Calculations on polar orthorhombic (Pca21) HfO2 with Y on 6.25% of the cation sites and compensating vacancies on 1.56% of the O sites ((111) film at -2% biaxial strain, one quasi-random Hf30Y2O63 cell, uniform polarization reversal with the polar and spacer layers swapping roles) with HSE06 on r2SCAN+rVV10 geometries yield a calculated band gap (at the transition state) of 5.30 eV. Calculations on a substitutional Si impurity at the Zr site paired with a substitutional Cl impurity at the O site (Si_Zr–Cl_O) in monoclinic ZrO2 [#14] (charge 0, spin 1/2, on the O site with 3 Zr at a mean 2.09 Å, about C1 symmetry, nucleus: Cl with 1 Si at 2.35 Å, 2 Zr at 2.54 Å and 1 O at 2.70 Å, part of the defect, 2.54 Å from the atom with the most spin) with DFT-HSE06 (remark: this charge is never the stable one; the isotropic part lacks core polarization; in a test radical the isotropic part was over 25% off the all-electron value) yield an isotropic ³⁵Cl hyperfine coupling a of 0.47 MHz and an axial ³⁵Cl hyperfine coupling b (A∥ = a + 2b) of 0.63 MHz. With DFT-r2SCAN, we obtain for V_O+NH near the interface of amorphous ZrO2 on amorphous Al2O3 (0.1 Å into the amorphous Al2O3 from interface 1) (remark: one site in one model; not checked against measurements) a binding energy (positive if bound) relative to a free NH radical (charge +1 before and after) of 4.54 eV, a binding energy (positive if bound) relative to a free NH radical (charge 0 before and after) of 7.01 eV and a binding energy (positive if bound) relative to a free NH radical (Fermi level at the CBM of amorphous ZrO2) of 7.01 eV. With HSE06 on r2SCAN geometries, we obtain for interstitial N at the C core of the basal 90° Shockley partial in SiC [#186] (4H polytype, Burgers vector 1/3⟨1-100⟩, line along ⟨11-20⟩, glide plane (0001), core structure: glide set, with the single-period reconstruction, one defect per 12.3 Å of line) (remark: the same calculation in r2SCAN missed its lab check in Si; the core shifts or is rebuilt, so it depends on the defects' spacing) a binding energy to the dislocation (positive if they attract, Fermi level at mid-gap, charge +1 at the core and 0 in the bulk) of 6.11 eV, a binding energy to the dislocation (positive if they attract, charge +1) of 6.73 eV, a binding energy to the dislocation (positive if they attract, charge 0) of 5.72 eV and a binding energy to the dislocation (positive if they attract, charge -1) of 5.15 eV. With ωB97M-V/SMD//B3LYP-D4 with 12 explicit outer waters, we obtain for the protolytic equilibrium [WOCl(OH)2(H2O)2] ⇌ [WOCl(OH)3(H2O)]⁻ + H⁺ in aqueous medium (remark: this method missed its lab check; the method's mean absolute error on like measurements is 1.6 log units) a pKa at 25 °C of 3.7 and a standard Gibbs energy of reaction at 25 °C of 20.9 kJ/mol. With r2SCAN+rVV10//rev-vdW-DF2, we obtain for Rh(CH3)(PF3)2 adsorbed on the Rh(100) surface (remark: the same calculation in rev-vdW-DF2 missed its lab check; a bond is so stretched that an adsorbate may be little more than its pieces) a formation energy (against Rh(s), CH4(g), HF(g), PH3(g) and H2(g)) of -6.08 eV. Calculations on P diffusion along the Σ3 (112)[1-10] symmetric tilt grain boundary in fcc Ir with RPBE (remark: the same calculation in r2SCAN missed its lab check) yield a segregation energy from its most stable site in bulk Ir (negative if bound) of -1.26 eV. Calculations on the etch step (*N)SiF3 + HF(g) + HF(g) → *NH + HF(g) + SiF4(g) (HF breaking the last Si-N back bond, with a second HF as the proton's relay; once the site has reacted with 2 HF) on amorphous Si3N4 with 4.3 NH2 and 4.3 NH per nm² (at a site where one Si atom starts bonded to F at 1.58, F at 1.58, F at 1.58, N at 1.67 Å, 1.16 nm² cell) with RPBE//r2SCAN+rVV10 (remark: not checked against measurements; its edge-sharing tetrahedra may be unusually reactive; one patch of a glass that a learned potential made; one site of one small amorphous model; the surface is metastable, as it has a lower form) yield a reaction energy (from the separated reactants to the separated products) of -0.52 eV, a reaction energy (from the separated reactants to the adsorbed products, before desorption) of -0.75 eV and a desorption energy of both gaseous products of 0.23 eV. With r2SCAN on HSE06 geometries, we obtain for a Li interstitial defect paired with a substitutional N impurity at the O site (Li_i–N_O) in low quartz (SiO2) (charge -1, spin 1/2, about C1 symmetry, nucleus: O with 2 Si at 1.60 to 1.74 Å and 1 Li at 1.85 Å, 1.74 Å from the atom with the most spin) (remark: this charge is never the stable one) a quadrupole coupling eQVzz/h of ¹⁷O of -4.60 MHz and a net spin on the atom (in its Voronoi cell) of 0.117 electrons. With DFT-r2SCAN, we obtain for a Zn atom (bonded to 4 O at 1.94 to 2.00 Å) (the lower in coupling of 2 such) in amorphous In-Zn mixed oxide with a molar In-to-Zn ratio of 1:5 (defect-free, quenched sample 3) (remark: such values missed their lab check; a learned potential made the glass) a quadrupole coupling C_Q of ⁶⁷Zn of -10.6 MHz and a field-gradient asymmetry η of 0.84. With RPBE on rescaled r2SCAN geometries, we obtain for a free-standing 0.71 nm thick (111) film of Au [#225] (3 atomic layers, with 6.8 Cl atoms/nm² adsorbed in an ordered layer on the top face) (remark: not checked against measurements; the adsorbed atoms are so close that they probably repel and overlap) an adsorption energy per Cl atom (against ½ Cl2, negative if bound, without zero-point energy) of -0.26 eV. Calculations on a H interstitial defect paired with a substitutional Sc impurity at the Al site (H_i–Sc_Al) in wurtzite AlN (charge 0, spin 1/2, about Cs symmetry, nucleus: N with 4 Al at 1.88 to 1.91 Å, 2.33 Å from the atom with the most spin) with PBEsol on HSE06 geometries (remark: this charge is never the stable one) yield an isotropic ¹⁴N hyperfine coupling a of 6.27 MHz, an axial ¹⁴N hyperfine coupling b (A∥ = a + 2b) of 2.91 MHz, a quadrupole coupling eQVzz/h of ¹⁴N of 0.07 MHz and a net spin on the atom (in its Voronoi cell) of 0.055 electrons. Calculations on an O atom (bonded to 3 Ga; 2.72 Å from the defect) at interstitial H (charge -1; as H on metal; nearest metals Zn at 1.7 Å, Ga at 1.7 Å, Zn at 2.8 Å, Ga at 3.1 Å and Ga at 3.1 Å) in amorphous Ga-Zn mixed oxide with a molar Ga-to-Zn ratio of 5:1 with DFT-r2SCAN (remark: such values missed their lab check; a learned potential made the glass; usually not the lowest form at this charge) yield a quadrupole coupling C_Q of ¹⁷O of 5.44 MHz and a field-gradient asymmetry η of 0.66. With r2SCAN-D4/SMD//B3LYP-D4, we obtain for the Si–H bond of the SiGe model cluster SiH(GeH3)2–H oxidized by aqueous H2O2 in the presence of F⁻ (3 further explicit waters, etchant at 1 mol/L, its parts already together, multistep oxidation) (remark: this method missed its lab check; the change with temperature is unreliable) a log10 of the Eyring rate per bond in s⁻¹ (80 °C, 1 mol/L of preassociated etchant) of -0.4. Calculations on the reaction Al(NH2)2* + F* + NH3(g) → Al(NH2)3* + HF(g) at a top Al atom (originally bonded to 6 F) on α-AlF3(01-12) at its sixfold site (1.92 nm² cell) with RPBE//r2SCAN+rVV10 (remark: not checked against measurements) yield a reaction energy of the ligand's uptake of 1.04 eV. With rev-vdW-DF2, we obtain for the band of the Hf-O stretch of O bonded to three Hf and Si (mixed with the skeletal bend at Si bonded to two Cl, two O and Si; one mode per cell) at the reacting site after the step O-H* + Si2Cl6 → O-Si(SiCl3)Cl2* + HCl (SiCl3 = trichlorosilyl) on HfO2(-111) (monoclinic, hydroxylated, terminal OH 2.3/nm², bridging OH 2.3/nm²) (1.3 nm² cell) (remark: such values missed their lab check in r2SCAN+rVV10; the product may have lower forms; less sure, as it couples to atoms that were held) a harmonic wavenumber of 439 cm-1. With DFT-PBEsol, we obtain for the band of the twist of CH2 bonded to two C (mixed with the rock of CH3 bonded to C; one mode per cell) at the reacting site after the step Si-H* + Ru(EtCp)(dmpd) → Si-Ru(EtCp)* + Hdmpd (dmpd = 2,4-dimethylpentadienyl) on H–Si(100)(2×1) with one Si–H bond per dimer atom (1.2 nm² cell) (remark: not checked against measurements; the product may have lower forms; rough, from few k-points) an infrared intensity (per cell, summed over both in-plane directions) of 1.6 km/mol. With transition-state theory on HSE06-D3(BJ)//r2SCAN+rVV10 with a ωB97M-V cluster correction, we obtain for the reaction GeH2* → Ge* + H2(g) (elimination from an adsorbed fragment; the group's H leaves with one of its own H atoms) bridging the two atoms of one dimer (Ge and Ge) on otherwise H-terminated Ge(001)-(2×1) (2.56 nm² cell) (remark: not checked against measurements; the surface rearranged as it relaxed) a log10 of the rate constant of crossing the barrier in s⁻¹ (300 °C) of 2.9, a log10 of the rate constant of crossing the barrier in s⁻¹ (400 °C) of 4.5 and a log10 of the rate constant of crossing the barrier in s⁻¹ (500 °C) of 5.6. With optB88-vdW//rev-vdW-DF2, we obtain for Al(CH3)3 on Cl/Ru(0001) at an Cl precoverage of 5.9 atoms/nm² (1.02 nm² cell) (remark: the same calculation in rev-vdW-DF2 missed its lab check on clean surfaces) an adsorption energy (negative if bound) of -1.27 eV. Calculations on a substitutional Si impurity at the Zn site paired with a substitutional Ag impurity at the Zn site (Si_Zn–Ag_Zn) in wurtzite ZnO (in its lowest form at each charge) with DFT-HSE06 (remark: not checked against measurements) yield a transition level above the valence band top at a hydrostatic volume change of -1.5% (+2/+1) of 0.421 eV, a transition level above the valence band top at a hydrostatic volume change of +1.5% (+2/+1) of 0.447 eV, a transition level above the valence band top at -2% biaxial strain in the (001) plane (+2/+1) of 0.258 eV, a transition level above the valence band top at +2% biaxial strain in the (001) plane (+2/+1) of 0.594 eV, a transition level above the valence band top at -1% strain under uniaxial stress along [100] in the most favourable orientation (+2/+1) of 0.406 eV and a transition level above the valence band top at +1% strain under uniaxial stress along [100] in the most favourable orientation (+2/+1) of 0.442 eV. With PBE0-D3(BJ)//ωB97X-D3(BJ), we obtain for the gas-phase protolysis WH2Cp2 + HBr → WHCp2Br + H2 (remark: the same calculation in ωB97M-V missed its lab check on transition metals' reaction enthalpies) a reaction enthalpy at 298 K of -67.4 kJ/mol. Calculations on a substitutional Sb impurity at the Ge site paired with a substitutional Ga impurity at the Ge site (Sb_Ge–Ga_Ge) in argutite (GeO2) (in its lowest form at each charge) with DFT-r2SCAN (remark: not checked against measurements) yield a lowest principal value of the elastic dipole (positive if it expands the crystal) (charge 0) of 10.9 eV, a middle principal value of the elastic dipole (positive if it expands the crystal) (charge 0) of 14.5 eV and a highest principal value of the elastic dipole (positive if it expands the crystal) (charge 0) of 18.1 eV. With HSE06 ΔSCF on r2SCAN geometries, we obtain for a substitutional Sc impurity at the Mg site paired with a substitutional N impurity at the O site (Sc_Mg–N_O) in periclase (MgO) (charge 0, atom: Sc with 1 N at 2.00 Å and 5 O at 2.14 to 2.22 Å, part of the defect) (remark: such values missed their lab check, which had only other elements) a core-level Sc 2p binding-energy shift (relative to Sc on Mg's site at charge +1) of -1.59 eV. With DFT-HSE06, we obtain for a substitutional Cd impurity at the Sr site (Cd_Sr) in cubic SrTiO3 (remark: the carriers may be the host's own; a charge may not be stable; the host's gap is unsure) a transition level above valence band (+2/0) of 0.77 eV and a transition level below conduction band (+2/0) of 2.56 eV.